Simulation summary

- NaLiTe (P4/nmm), carriers: electrons: PBEsol, with HSE06's band energies electron mobility from full matrix elements, along the best axis 57 cm²/(V s), electron mobility in the basal plane, where the crystal is tetragonal, trigonal or hexagonal 46 cm²/(V s), electron mobility along c, where the crystal is tetragonal, trigonal or hexagonal 57 cm²/(V s), weighted electron mobility, the mobility times the density-of-states mass to the power 3/2 32 cm²/(V s), momentum relaxation time of electrons 13 fs, size of the Seebeck coefficient with 10¹⁸ electrons per cm³, by that model 440 μV/K
- Cs<sub>2</sub>CdPb<sub>4</sub> (Imm2): r2SCAN+rVV10 static dielectric constant 12.8